Crystal  Space group  Functional  Net magnetic moment [μB per atom]
AsMnTi  Pnma, #62  r²SCAN  0.7
Bi6IrO12  R-3  r²SCAN  0.0